First-principles data

fluorinated TiO2(anatase)(001), 4.7 nm⁻² terminal F, loaded with 6.2 nm⁻² HF, surface area of 1.28 nm² per cell
functional: r2SCAN+rVV10
remark: a rebuilt layer, which a real surface needn't reach
initial-state mean Bader charge of the surface oxygen atoms that go on to bond 1 added H: -1.21 e
⟨q_Bader⟩ after modification, surface O coordinated by 1 added H: -1.26 e
mean O–Ti back-bond length before modification, for back bonds that stay intact, surface O bonded to 1 of the added H: 1.960 Å
mean interatomic distance along intact O–Ti back bonds in the modified surface, for surface O binding 1 added H: 2.143 Å

29.8 H/nm² adsorbed on the initially bare 4H-SiC (11-20) surface, surface area of 1.07 nm² per cell
functional: r2SCAN+rVV10
remark: a rebuilt layer, which a real surface needn't reach
initial-state mean Bader charge of the surface silicon atoms that go on to bond 1 added H: 2.81 e
⟨q_Bader⟩ after modification, surface Si coordinated by 1 added H: 2.88 e
mean Si–C back-bond length before modification, for back bonds that stay intact, surface Si bonded to 1 of the added H: 1.823 Å
mean interatomic distance along intact Si–C back bonds in the modified surface, for surface Si binding 1 added H: 1.875 Å